First-principles data

WVO4 (Pnc2) by SevenNet-0 (machine-learned potential) -> lowest optical phonon frequency at Γ (imaginary shown as negative) 76.53 cm-1
C11b TaNi2, pressurized to 10 GPa by PET-MAD-S 1.6 (machine-learned potential) -> lowest optical phonon frequency at Γ (imaginary shown as negative) 191.3 cm-1
Cd3SeTe2 (P3m1), -3.6% uniaxial strain along [0001] by bond-order (force field) -> lowest optical phonon frequency at Γ (imaginary shown as negative) 38.58 cm-1
cadmium telluride, uniaxial strain ∥ [001]: -0.8% by PW91 -> lowest optical phonon frequency at Γ (imaginary shown as negative) 142.8 cm-1
Pb3Zr2HfO9 (Pm) by MACE-MPA-0 (machine-learned potential) -> lowest optical phonon frequency at Γ (imaginary shown as negative) -64.90 cm-1
YTaO4 (P21) by MACE-MPA-0 (machine-learned potential) -> lowest optical phonon frequency at Γ (imaginary shown as negative) 97.90 cm-1
HfZrNiSi2 (I-4m2) by SevenNet-l3i5 (machine-learned potential) -> lowest optical phonon frequency at Γ (imaginary shown as negative) -105.5 cm-1
HfZrWN3 (P3m1) by SevenNet-l3i5 (machine-learned potential) -> lowest optical phonon frequency at Γ (imaginary shown as negative) 82.59 cm-1